First-principles data

According to r2SCAN+rVV10, a Cl-on-S substitution (ClS) (3-fold site) in Ag1 As1 Pb1 S3 (#14) (1 out of 12) has an energy of substitution of -0.14 eV.

According to HSE06, a Pb-on-Cu substitution (PbCu) in copper germanium sulfide (Cu2GeS3) (#44) (1 out of 10) has an energy of substitution of 1.61 eV.

According to r²SCAN, S substituting for I (4-fold site) in EuI2 (P21/c) (1 in 16) has an energy of substitution of 0.30 eV.

According to HSE06, Au substituting for As (6-fold site) in As2Se3 (C2/m) (1 in 12) (remark: doubtful: it includes the strain energy of another functional's geometry) has an energy of substitution of 0.28 eV.

According to PET-OMat-S (machine-learned potential), a Br-on-S substitution (BrS) (site 4 of 4) in ordered TaW0.5Mo0.5S4 (#44) (1 out of 16) (remark: doubtful: it includes the strain energy of another functional's geometry) has an energy of substitution of 1.04 eV.

According to r²SCAN, a Mg-on-Mn substitution (MgMn) (site 2 of 4) in Mn13 Si3 (#221) (1 out of 26) (remark: doubtful: the cells may be in different spin or electronic states, so their differences needn't come from the stated change) has an energy of substitution of 0.75 eV.

At the PBEsol level, a Ti-on-Co substitution (TiCo) in C15 NbCo2 (#227) (1 out of 16) shows an energy of substitution of -0.24 eV.

At the HSE06 level, Au substituting for Ag in BaCaAg2As2 (P-3m1) (1 in 8) (remark: doubtful: it includes the strain energy of another functional's geometry) shows an energy of substitution of -0.29 eV.